Compound & Case & Method & Remark & Bader charge on Rh in the ground state [e] & Atoms-in-molecules (AIM) charge on Rh with the core vacancy present and its charge counted [e] & Range of initial-state Rh 3d5/2 core-level shifts among like atoms (max − min) [eV] \\
\hline
adsorbate-free Rh(111) & surface Rh atom (bonded to 9 Rh, and to F of the adsorbate; level with the adsorbate-free surface's top heavy atom; one of 8 alike) beside reacted NF3 (split into N (on Rh) and 3 × F (on Rh)), adsorption density 1.01 nm⁻² & r2SCAN on r2SCAN+rVV10 geometries & other products may be lower & 0.14 & 0.01 & 0.17 \\